Computed values

HSE06 ΔSCF on r2SCAN geometries predicts that La on Al's site in alpha-Al2O3 (space group R-3c) (charge 0, atom: Al with 6 O at 1.89 to 1.94 Å, 3.1 Å from the defect) (remark: such values missed their lab check, which had only other elements) has an Al 2p core-electron binding energy shift (ΔCEBE) relative to the pristine lattice of -0.25 eV.